DFT results

## Mo6/Ag(111), lowest-energy structure found, unreacted with the surface
PBEsol results
remark: the same calculation in r2SCAN+rVV10 missed its lab check; rests on an intact structure that is metastable against reacting with the surface
average adatom–adatom binding energy per atom of the cluster, isolated-adatom reference (positive = attractive): 2.60 eV
energy to remove one atom from the cluster as an isolated adatom: 3.30 eV
per-atom energy with the bulk metal as zero: 2.28 eV
average binding energy per atom of the supported cluster, free-atom reference (positive = bound): 4.84 eV
fragmentation energy into adsorbed clusters of 4 and 2 atoms: 2.38 eV
fragmentation energy into adsorbed clusters of 3 and 3 atoms: 2.47 eV

## a 4-atom Mn cluster on monolayer WS2, lowest form found, unreacted with the surface
HSE06+D3(BJ)//r2SCAN+rVV10 results
remark: the same calculation in r2SCAN+rVV10 missed its lab check
average adatom–adatom binding energy per atom of the cluster, isolated-adatom reference (positive = attractive): 0.77 eV
average binding energy per atom of the supported cluster, free-atom reference (positive = bound): 1.21 eV